{"formula": "HB3O5", "sg": "P21, no. 4", "xc": "DFT (PBE)", "calculated band gap Eg [eV]": 7.49}